DFT results

According to HSE03, the (0 0 1) CoPd2 surface [No. 12] (slab thickness = 5.9 Å) has a computed bandgap energy of 0.00 eV.

According to HSE06+D3(BJ), stibnite Sb2S3 has a computed bandgap energy of 1.83 eV. As measured, Sb2S3 (Pnma) has a band gap of 1.62 eV.

At the rVV10 level, a 2D sheet of PdSnSe4 [No. 10] (1 ML) shows a computed bandgap energy of 0.47 eV.

At the GGA-PBEsol level, MgZr2Sn [No. 139] shows a computed bandgap energy of 0.00 eV.